According to DFT-PBEsol, the band of the bend of SiH bonded to three Si (2 modes per cell) at the reacting site after the step SiH2Cl2(g) → SiHCl2* + H* (at the two atoms of one dimer (bare Si and bare Si)) on clean Si(001)-2×1 (2.4 nm² cell) (remark: the product may have lower forms) has an intensity-weighted ⟨ν̃_harm⟩ of 580 cm⁻¹.
At the r2SCAN+rVV10 level, the band of the bend of OH bonded to Hf and Si (the lower in wavenumber of 2 such; one mode per cell) at the reacting site before the step Hf-O-H* + ZrCl4 → Hf-O-ZrCl3* + HCl (earlier: HfCl4 binds at O-H and loses Cl as HCl, then H2O replaces the grafted group's Cl with OH, releasing HCl (three times)) on Q³ α-cristobalite SiO2(101) surface (4.9 SiOH nm⁻²) (slab model with a cell area of 1.6 nm²) (remark: such values missed their lab check in r2SCAN+rVV10; less sure, as it couples to atoms that were held) shows a harmonic vibrational frequency of 522 cm⁻¹.
At the DFT-r2SCAN level, boron on the silicon site in beta-Si3N4 (charge 0, Cs symmetry, local vibrational mode: the 2nd highest of 2, in a phonon gap) (remark: its lab check passed, but had no case like this) shows a harmonic frequency of 823 cm⁻¹ and a harmonic frequency calculated in the 84-atom host supercell with one k-point of 818 cm⁻¹.